formula; symmetry; case; method; remark; result
α-cristobalite SiO2(101) with 4.9 Si-CH3 per nm²; -; etch step (*O)3Si(CH3) + HF(g) → (*O)3SiF + CH4(g) (HF replacing CH3), surface unit cell of 1.63 nm²; HSE06-D3(BJ)//r2SCAN+rVV10; r2SCAN+rVV10 missed its lab check on barriers; "intrinsic activation energy (relative to the adsorbed reactant) 2.06 eV; E_TS − E_separated reactants 1.64 eV; barrier for the reverse step, starting from the adsorbed products 3.24 eV"
Si substituting for Co at the coincidence interface of B20 CoSi(001) with bcc Ta(110); -; interfacial area of 1.15 nm² per antisite, 6:15 surface-cell matching, rotated 1°, strains of 2.7% and -3.2% applied to Ta; r2SCAN meta-GGA; "not checked against measurements; an idealized interface, with no sites tried inside the Ta; the host has moments that may be an artifact; the interface was relaxed in a higher electronic state; the conductor would break within itself first"; surface segregation energy of an antisite defect in bulk CoSi to the CoSi fracture surface, negative if bound -2.49 eV
β-Ga2O3; C2/m; C on O's site next to interstitial H, charge 0, spin 1/2, on the O site with 3 Ga at a mean 1.91 Å, about Cs symmetry, nucleus: O with 4 Ga at 1.87 to 2.09 Å, 2.87 Å from the atom with the most spin, mean of 2 alike; PBEsol on HSE06 geometries; this charge is never the stable one; "isotropic ¹⁷O HFCC -6.46 MHz; oxygen-17 anisotropic hyperfine constant b, defined by A∥ = a + 2b -5.56 MHz; ¹⁷O quadrupole coupling constant -2.50 MHz; N↑ − N↓ in the atom's Voronoi cell 0.033 electrons"
the gas-phase dissociative ionization e⁻ + GaMe(NH2)2 → Ga(NH2)2 + CH3⁺ + 2 e⁻; -; -; B2GP-PLYP-D3(BJ)//ωB97X-D3(BJ); not checked against measurements; 0 K thermochemical limit for the reaction 13.09 eV
dissociation of Al(GeH3)Cl2⁻ into Al(GeH3)Cl and Cl⁻ in the gas phase; -; -; ωB97M-V//ωB97X-D3(BJ); not checked against measurements; energy change on dissociation at 0 K 2.62 eV
hexagonal gallium nitride; -; Ni interstitial (Ni_i), total magnetic moment 2 μB for q = +2 and 1 μB for q = +1; HSE06 hybrid DFT; such values missed their lab check; "ΔE_rel at q = +2, initial geometry q = +1 0.99 eV; Huang–Rhys S of the final charge state +2 after a vertical transition at the geometry of charge state +1 41; ħω_eff, charge state q = +2, along the +2/+1 configuration coordinate 22 meV; ΔE_rel at q = +1, initial geometry q = +2 0.87 eV; Huang–Rhys S of the final charge state +1 after a vertical transition at the geometry of charge state +2 41; ħω_eff, charge state q = +1, along the +2/+1 configuration coordinate 18 meV"
interstitial hydrogen near the interface between amorphous Al2O3 and the underlying amorphous SiO2; -; site in a-SiO2 at 3.5 Å from interface no. 2, bound to 1 O in the +1 state and to 2 Al in the -1 state, Fermi energy at the a-Al2O3 valence band edge, vs. H2 molecules; r2SCAN meta-GGA; "one site in one model; its depth differs with its charge; not checked against measurements"; defect formation energy in charge state -1 3.63 eV
β-Si3N4; P63/m; Si on N's site next to a vacancy of N, charge +2, on the N site with 3 Si at 1.73 to 1.74 Å and the N site with 3 Si at 1.73 Å; r2SCAN meta-GGA; such values missed their lab check; "N 1s initial-state CLS (binding-energy scale, perfect-crystal reference) of one atom at a distance of 1.9 Å from the defect centre 2.91 eV; N 1s binding energy shift from the defect-free crystal in the initial-state approximation, for one atom 2.7 Å from the defect centre (lower value of 2 site types at this distance) 0.80 eV; initial-state ΔE_B(N 1s) w.r.t. perfect crystal (one atom at r = 2.7 Å from defect center, higher-valued of 2 site types at this r) 1.06 eV; N 1s initial-state CLS (binding-energy scale, perfect-crystal reference) of one atom at a distance of 3.0 Å from the defect centre 1.00 eV; N 1s BE(defective) − BE(pristine), initial state only, 2-atom mean for the lower-valued of 2 kinds of site at 3.5 Å from the defect centre 0.80 eV; initial-state ΔE_B(N 1s) w.r.t. perfect crystal (one atom at r = 3.5 Å from defect center, higher-valued of 2 site types at this r) 1.10 eV"
gas-phase abstraction reaction of H atoms with SnCl2 to give SnCl and HCl; -; -; transition-state theory with Eckart tunneling on ωB97M-V//ωB97X-D3(BJ); overstated, as the saddle lies below the reactants; "log10 of the high-pressure-limit rate constant (cm³ molecule⁻¹ s⁻¹) at 100 °C -9.9; log10 of the high-pressure-limit rate constant (cm³ molecule⁻¹ s⁻¹) at 200 °C -10.0; log10 of the high-pressure-limit rate constant (cm³ molecule⁻¹ s⁻¹) at 300 °C -10.0; log10 of the high-pressure-limit rate constant (cm³ molecule⁻¹ s⁻¹) at 400 °C -10.1"
single Mo adatom on bare C54-TiSi2(001); -; adsorbed without reacting with the surface; GGA-PBEsol; "the same calculation in r2SCAN+rVV10 missed its lab check; rests on an intact structure that is metastable against reacting with the surface; the thin slab distorts; the surface is metastable, as it has a lower form"; atomic binding energy to the surface, referenced to the atom in vacuum (positive if bound) 5.03 eV
Ru(EtCp)2 adsorbed on bare rutile SnO2(110); -; coverage 0.78 per nm², intact; rev-vdW-DF2//r2SCAN+rVV10; "not checked against measurements; depends on the slab's thickness"; adsorption energy E_ads (negative = exothermic) -1.43 eV
the gas-phase dissociative ionization e⁻ + Ir(EtCp) → Ir⁺ + EtCp + 2 e⁻; -; -; ωB97M-V//ωB97X-D3(BJ); "not checked against measurements; includes a large, rough spin-orbit shift; a ground state's spin is unsure"; 0 K thermochemical limit for the reaction 11.77 eV